Computed values

Formula; Space group; System; Theory; Result; experimental value
AuAg2Sn; P4/mmm; -; vdW-DF-cx; electronic density of states near the Fermi level (within about 0.4 eV) 0.304 states/eV per atom; -
hexagonal CaZn; P6_3/mmc, hexagonal; substitutional Li on the Zn site (LiZn) (site 2 of 2), 1 out of 16; hybrid DFT (HSE06); electronic density of states near the Fermi level (within about 0.4 eV) 0.630 states/eV per atom; -
monoclinic Sr2ScZrO6; C2/m, monoclinic; substitutional N on the O site (NO) (3-fold site), 1 out of 18; r²SCAN+D3(BJ); electronic density of states near the Fermi level (within about 0.4 eV) 0.639 states/eV per atom; -
orthorhombic Nb4CoNi5Al2; Amm2, orthorhombic; -; r²SCAN+rVV10; electronic density of states near the Fermi level (within about 0.4 eV) 1.165 states/eV per atom; -
orthorhombic MoSi3C4; Pmm2, orthorhombic; substitutional Ga on the Si site (GaSi) (site 2 of 2), x_Ga = 16.7%; DFT (r2SCAN); electronic density of states near the Fermi level (within about 0.4 eV) 0.334 states/eV per atom; -
YAg6Al4; P-6m2; Zn substituting for Ag (4-fold site), 1 in 18; DFT (PBEsol); electronic density of states near the Fermi level (within about 0.4 eV) 0.303 states/eV per atom; -
trigonal ZrTiSn; P31m, trigonal; neutral Ti on the Zr site (TiZr), simulation box of 27 atoms; optB88-vdW; electronic density of states near the Fermi level (within about 0.4 eV) 0.866 states/eV per atom; -
orthorhombic La5Rh2Au; Fmmm, orthorhombic; neutral Au on the Rh site (AuRh) (site 1 of 2), simulation box of 32 atoms; DFT (r2SCAN); electronic density of states near the Fermi level (within about 0.4 eV) 1.042 states/eV per atom; -
Heusler-type trimanganese silicide; -; -; HSEsol; "electronic density of states near the Fermi level (within about 0.4 eV) 0.316 states/eV per atom; spin polarization around the Fermi energy -90.94 %; maximum local spin moment 1.161 Bohr magnetons"; ordered moment = 1.72 μB (D0_3, for Mn, 4.2 K, C site)
6R-tantalum disulphide; -; -; rev-vdW-DF2; electronic density of states near the Fermi level (within about 0.4 eV) 0.521 states/eV per atom; -
rhombohedral Al4Zr2C5; R-3m, rhombohedral; substitutional In on the Al site (InAl) (site 2 of 2), x_In = 8.33%; DFT (r2SCAN); electronic density of states near the Fermi level (within about 0.4 eV) 0.148 states/eV per atom; -
cubic PdAu7; Fm-3m, cubic; -; HSEsol; electronic density of states near the Fermi level (within about 0.4 eV) 0.209 states/eV per atom; -